{"compound": "aqueous-phase reaction of H₃PO₄ with Ge(GeH₃)₃–OH (germanium cluster model) that breaks the Ge–O bond", "system": "3 extra explicit H2O, [etchant] = 1 M, associative pathway", "method": "PBE0-D3(BJ)/SMD//B3LYP-D4", "remark": "this method missed its lab check; the change with temperature is unreliable; rough, as its top isn't a saddle", "log10 of the Eyring rate constant per bond (s⁻¹) at 80 °C and 1 M etchant": 3.5, "log10 of the Eyring rate constant per bond (s⁻¹) at 160 °C and 1 M etchant": 3.4}
{"compound": "Si–O bond cleavage by HF in the low-k organosilicate cluster model Si(CH₃)₂(OH)-OSi(OH)₃ in aqueous solution", "system": "3 extra explicit H2O, [etchant] = 1 M, associative pathway", "method": "LC-ωPBE-D3(BJ)/SMD//B3LYP-D4", "remark": "this method missed its lab check; the change with temperature is unreliable", "log10 of the Eyring rate constant per bond (s⁻¹) at 80 °C and 1 M etchant": -1.8}
{"compound": "Si(SiH₃)₂(OH)-GeH₃ + CH3C(O)OOH reaction in water (Si-Ge bond oxidation, cluster model of SiGe)", "system": "3 extra explicit H2O, [etchant] = 1 M, multistep oxidation pathway", "method": "LC-ωPBE-D3(BJ)/SMD//B3LYP-D4", "remark": "this method missed its lab check; the change with temperature is unreliable; ωB97M-V's barriers for Ge and SiGe are far above those from measured etch rates", "log10 of the Eyring rate constant per bond (s⁻¹) at 80 °C and 1 M etchant": -4.4}
{"compound": "aqueous cleavage of the Si-C bond of Si(OH)3-CH2NH2 (a cluster model of a low-k film, as made or after a plasma) by acid hydrolysis with H3O⁺", "system": "3 extra explicit H2O, [etchant] = 1 M, associative pathway", "method": "LC-ωPBE-D3(BJ)/SMD//B3LYP-D4", "remark": "this method missed its lab check; the change with temperature is unreliable", "log10 of the Eyring rate constant per bond (s⁻¹) at 80 °C and 1 M etchant": -12.0, "log10 of the Eyring rate constant per bond (s⁻¹) at 160 °C and 1 M etchant": -7.6}
{"compound": "the aqueous oxidation of the Si-Si bond of Si(OH)-Si at a corner of a ten-atom cage cut from silicon and capped with H, as on a (111) face (a cluster model of silicon) by HO2⁻", "system": "3 further explicit waters, etchant at 1 mol/L, multistep oxidation", "method": "PBE0-D3(BJ)/SMD//B3LYP-D4", "remark": "this method missed its lab check; the change with temperature is unreliable", "log10 of the Eyring rate constant per bond (s⁻¹) at 80 °C and 1 M etchant": 6.2}
{"compound": "neutral aqueous hydrolysis of GeH(SiH₃)₂–SiH₃ (a cluster mimicking SiGe) at the Ge–Si bond", "system": "neat H₂O, direct path not via an adduct, 3 added explicit H₂O", "method": "r2SCAN-D4/SMD//B3LYP-D4", "remark": "this method missed its lab check; the change with temperature is unreliable; ωB97M-V's barriers for Ge and SiGe are far above those from measured etch rates", "log10 of the Eyring rate constant per bond (s⁻¹) in pure water at 80 °C": -16.6, "log10 of the Eyring rate constant per bond (s⁻¹) in pure water at 160 °C": -12.5}
{"compound": "the aqueous cleavage of the Si-Ge bond of SiH3-GeH3 (a cluster model of SiGe) by HF", "system": "3 further explicit waters, etchant at 1 mol/L, associative path", "method": "LC-ωPBE-D3(BJ)/SMD//B3LYP-D4", "remark": "this method missed its lab check; the change with temperature is unreliable; ωB97M-V's barriers for Ge and SiGe are far above those from measured etch rates", "log10 of the Eyring rate constant per bond (s⁻¹) at 80 °C and 1 M etchant": -3.2}
{"compound": "aqueous cleavage of the Si-O bond of Si(CH2NH2)(OH)2-OSiH3 (a cluster model of a low-k film or a silane's monolayer) by acid hydrolysis with H3O⁺", "system": "3 extra explicit H2O, [etchant] = 1 M, associative pathway", "method": "LC-ωPBE-D3(BJ)/SMD//B3LYP-D4", "remark": "this method missed its lab check; the change with temperature is unreliable", "log10 of the Eyring rate constant per bond (s⁻¹) at 80 °C and 1 M etchant": 2.9, "log10 of the Eyring rate constant per bond (s⁻¹) at 160 °C and 1 M etchant": 4.4}
{"compound": "aqueous Al(OH)F(H₂O)-OAl(OH)₂(H₂O) + HF reaction (Al–O cleavage, Al₂O₃ cluster model)", "system": "plus 3 explicit H2O, etchant conc. 1 M, route beginning with attachment of the incoming group to the metal", "method": "ωB97M-V/C-PCM//B3LYP-D4", "remark": "this method missed its lab check; the change with temperature is unreliable; the metal has fewer neighbors than in many solids, so may react far more easily than its film; the metal may hold too few waters; ωB97M-V's barriers on metals are below measured ones; forms with a further bridge, which can be much lower, were left out", "log10 of the Eyring rate constant per bond (s⁻¹) at 80 °C and 1 M etchant": 4.4}
{"compound": "Si–Cl bond cleavage in SiH₃-Cl via acid hydrolysis with H₃O⁺ in water", "system": "3 extra explicit H2O, [etchant] = 1 M, associative pathway", "method": "LC-ωPBE-D3(BJ)/SMD//B3LYP-D4", "remark": "this method missed its lab check; the change with temperature is unreliable; probably too high, as the hydronium must stay beside the bond", "log10 of the Eyring rate constant per bond (s⁻¹) at 80 °C and 1 M etchant": 1.5, "log10 of the Eyring rate constant per bond (s⁻¹) at 160 °C and 1 M etchant": 2.0}
{"compound": "aqueous cleavage of the B-N bond of B(NH2)(OH)-NHB(NH2)2 (a cluster model of boron nitride) by F⁻", "system": "3 extra explicit H2O, [etchant] = 1 M, associative pathway", "method": "LC-ωPBE-D3(BJ)/SMD//B3LYP-D4", "remark": "this method missed its lab check; the change with temperature is unreliable", "log10 of the Eyring rate constant per bond (s⁻¹) at 80 °C and 1 M etchant": -4.0}
{"compound": "Ge-O bond breaking by F⁻(aq) in GeO₂ modeled as a Ge(OH)₃-OGeH₃ cluster", "system": "3 extra explicit H2O, [etchant] = 1 M, associative pathway", "method": "r2SCAN-D4/SMD//B3LYP-D4", "remark": "this method missed its lab check; the change with temperature is unreliable", "log10 of the Eyring rate constant per bond (s⁻¹) at 80 °C and 1 M etchant": 2.2}
{"compound": "the aqueous cleavage of the Si-Si bond of Si(SiH3)2(OH)-SiH3 (a cluster model of silicon) by HF2⁻", "system": "6 further explicit waters, etchant at 1 mol/L, associative path", "method": "LC-ωPBE-D3(BJ)/SMD//B3LYP-D4", "remark": "this method missed its lab check; the change with temperature is unreliable", "log10 of the Eyring rate constant per bond (s⁻¹) at 80 °C and 1 M etchant": -3.5}
{"compound": "the aqueous cleavage of the Ti-O bond of Ti(OH)3-OTi(OH)3 (a cluster model of TiO2) by HBr", "system": "3 further explicit waters, etchant at 1 mol/L, its parts already together, a path on which the metal first binds the new group", "method": "LC-ωPBE-D3(BJ)/SMD//B3LYP-D4", "remark": "this method missed its lab check; the change with temperature is unreliable; the metal has fewer neighbors than in many solids, so may react far more easily than its film; the metal may hold too few waters; ωB97M-V's barriers on metals are below measured ones; forms with a further bridge, which can be much lower, were left out", "log10 of the pseudo-first-order Eyring rate constant per bond in s⁻¹ at 80 °C and 1 mol/L preassociated etchant": 5.3}
{"compound": "Si–Si bond-breaking reaction between OH⁻ and Si(GeH₃)(SiH₃)(OH)-SiH₃, a cluster model for SiGe, in water", "system": "3 extra explicit H2O, [etchant] = 1 M, associative pathway", "method": "r2SCAN-D4/SMD//B3LYP-D4", "remark": "this method missed its lab check; the change with temperature is unreliable", "log10 of the Eyring rate constant per bond (s⁻¹) at 80 °C and 1 M etchant": 4.1}
{"compound": "Ge–Si oxidation by HO₂⁻(aq) in SiGe modeled as the Ge(SiH₃)(OH)₂-SiH₃ cluster", "system": "3 extra explicit H2O, [etchant] = 1 M, multistep oxidation pathway", "method": "DLPNO-CCSD(T)/CBS//B3LYP-D4 plus ωB97M-V/SMD solvation", "remark": "this method missed its lab check; the change with temperature is unreliable; another path, with a much lower barrier, may be taken instead; ωB97M-V's barriers for Ge and SiGe are far above those from measured etch rates", "log10 of the Eyring rate constant per bond (s⁻¹) at 80 °C and 1 M etchant": 7.4}
{"compound": "Si-Ge bond breaking by F⁻(aq) in SiGe modeled as a Si(GeH₃)₂(OH)-GeH₃ cluster", "system": "3 extra explicit H2O, [etchant] = 1 M, associative pathway", "method": "r2SCAN-D4/SMD//B3LYP-D4", "remark": "this method missed its lab check; the change with temperature is unreliable; ωB97M-V's barriers for Ge and SiGe are far above those from measured etch rates", "log10 of the Eyring rate constant per bond (s⁻¹) at 80 °C and 1 M etchant": 4.8}
{"compound": "the aqueous cleavage of the Si-N bond of Si(NH2)2F-NHSiH3 (a cluster model of silicon nitride) by water (helped by H2PO4⁻)", "system": "3 further explicit waters, etchant at 1 mol/L, associative path", "method": "ωB97M-V/C-PCM//B3LYP-D4", "remark": "this method missed its lab check; the change with temperature is unreliable; ωB97M-V's Si-N barriers are far below those from measured etch rates", "log10 of the Eyring rate constant per bond (s⁻¹) at 80 °C and 1 M etchant": 5.4, "log10 of the Eyring rate constant per bond (s⁻¹) at 160 °C and 1 M etchant": 4.9}
{"compound": "Si–O bond scission in SiF₃-OSi(OH)F₂, a molecular model of SiO₂, via acidic hydrolysis with H₃O⁺ in water", "system": "3 extra explicit H2O, [etchant] = 1 M, associative pathway", "method": "r2SCAN-D4/SMD//B3LYP-D4", "remark": "this method missed its lab check; the change with temperature is unreliable; probably too high, as the hydronium must stay beside the bond", "log10 of the Eyring rate constant per bond (s⁻¹) at 80 °C and 1 M etchant": 2.2, "log10 of the Eyring rate constant per bond (s⁻¹) at 160 °C and 1 M etchant": 2.2}
{"compound": "Ge–H bond oxidation in GeH(GeH₃)₂-H (germanium cluster model) by aqueous H₂O₂", "system": "extra explicit H2O: 2, etchant: 1 mol/L, mechanism: one-step oxidation", "method": "LC-ωPBE-D3(BJ)/SMD//B3LYP-D4", "remark": "this method missed its lab check; the change with temperature is unreliable; B3LYP-D4 and ωB97M-V disagree, so the saddle may be misplaced; ωB97M-V's barriers for Ge and SiGe are far above those from measured etch rates", "log10 of the Eyring rate constant per bond (s⁻¹) at 80 °C and 1 M etchant": -15.3}
{"compound": "Si–H bond cleavage in the silicon cluster model Si(SiH₃)₂(OH)-H by HF₂⁻ in aqueous solution", "system": "3 extra explicit H2O, [etchant] = 1 M, associative pathway", "method": "ωB97M-V/C-PCM//B3LYP-D4", "remark": "this method missed its lab check; the change with temperature is unreliable", "log10 of the Eyring rate constant per bond (s⁻¹) at 80 °C and 1 M etchant": 3.3}
{"compound": "SiH₂F-GeH₃ + CH3C(O)OOH reaction in water (Si-Ge bond oxidation, cluster model of SiGe)", "system": "3 extra explicit H2O, [etchant] = 1 M, multistep oxidation pathway", "method": "PBE0-D3(BJ)/SMD//B3LYP-D4", "remark": "this method missed its lab check; the change with temperature is unreliable; ωB97M-V's barriers for Ge and SiGe are far above those from measured etch rates", "log10 of the Eyring rate constant per bond (s⁻¹) at 80 °C and 1 M etchant": 2.6}
{"compound": "aqueous-phase reaction of NH₂O⁻ with Si(OH)₃-SiH₃ (Si cluster model) that breaks the Si-Si bond", "system": "3 extra explicit H2O, [etchant] = 1 M, associative pathway", "method": "r2SCAN-D4/SMD//B3LYP-D4", "remark": "this method missed its lab check; the change with temperature is unreliable; B3LYP-D4 and ωB97M-V disagree, so the saddle may be misplaced", "log10 of the Eyring rate constant per bond (s⁻¹) at 80 °C and 1 M etchant": 4.9}
{"compound": "aqueous-phase reaction of NH₂O⁻ with SiH₂(SiH₃)-SiH₃ (Si cluster model) that breaks the Si-Si bond", "system": "3 extra explicit H2O, [etchant] = 1 M, associative pathway", "method": "DLPNO-CCSD(T)/CBS//B3LYP-D4 plus ωB97M-V/SMD solvation", "remark": "this method missed its lab check; the change with temperature is unreliable", "log10 of the Eyring rate constant per bond (s⁻¹) at 80 °C and 1 M etchant": 0.7}